Calculations on Ni12Ga3Si (space group P4/mmm) with r2SCAN + spin-orbit coupling yield a magnetocrystalline anisotropy constant of 0.0095 MJ/m³ and a magnetocrystalline anisotropy energy of 0.0009 meV per magnetic atom.

With r2SCAN + spin-orbit coupling, we obtain for Zr5CrSb2 (space group I4/mcm) a magnetocrystalline anisotropy constant of -0.15 MJ/m³ and a magnetocrystalline anisotropy energy of -0.16 meV per magnetic atom.

Calculations on FeCu3Al4 (space group No. 123) with r2SCAN + spin-orbit coupling yield a magnetocrystalline anisotropy constant of 0.043 MJ/m³ and a magnetocrystalline anisotropy energy of 0.027 meV per magnetic atom.

Calculations on hexagonal close-packed nickel with r2SCAN + spin-orbit coupling yield a magnetocrystalline anisotropy constant of -2.51 MJ/m³ and a magnetocrystalline anisotropy energy of -0.17 meV per magnetic atom. When Ni (fcc, Fm-3m) is measured, the magnetic anisotropy constant is -0.0049 MJ/m³ (293 K, first cubic anisotropy constant).

With r2SCAN + spin-orbit coupling, we obtain for Na2Co2MnO6 (space group No. 12) a magnetocrystalline anisotropy constant of 0.034 MJ/m³ and a magnetocrystalline anisotropy energy of 0.024 meV per magnetic atom.

With r2SCAN + spin-orbit coupling, we obtain for Zr2Mo3Co (space group No. 194) a magnetocrystalline anisotropy constant of 0.15 MJ/m³ and a magnetocrystalline anisotropy energy of 0.095 meV per magnetic atom.

Calculations on Sc6Co2Ru (space group No. 71) with r2SCAN + spin-orbit coupling yield a magnetocrystalline anisotropy constant of 0.044 MJ/m³ and a magnetocrystalline anisotropy energy of 0.023 meV per magnetic atom.

With r2SCAN + spin-orbit coupling, we obtain for CaCoZn3 (space group No. 63) a magnetocrystalline anisotropy constant of 0.14 MJ/m³ and a magnetocrystalline anisotropy energy of 0.073 meV per magnetic atom.

With r2SCAN + spin-orbit coupling, we obtain for C14 Laves phase NbFe2 a magnetocrystalline anisotropy constant of -0.14 MJ/m³ and a magnetocrystalline anisotropy energy of -0.018 meV per magnetic atom.

With r2SCAN + spin-orbit coupling, we obtain for ScMnCoSi2 (space group I-4m2) a magnetocrystalline anisotropy constant of -0.13 MJ/m³ and a magnetocrystalline anisotropy energy of -0.029 meV per magnetic atom.

Calculations on Hf5CoSn3 (space group No. 193) with r2SCAN + spin-orbit coupling yield a magnetocrystalline anisotropy constant of -0.15 MJ/m³ and a magnetocrystalline anisotropy energy of -0.17 meV per magnetic atom.

Calculations on Zr2CoNi9 (space group No. 123) with r2SCAN + spin-orbit coupling yield a magnetocrystalline anisotropy constant of 0.64 MJ/m³, a magnetocrystalline anisotropy energy of 0.29 meV per magnetic atom, an anisotropy field of 4.7 T, a κ (magnetic hardness) of 2.61 and an upper bound on (BH)_max of 24 kJ/m³.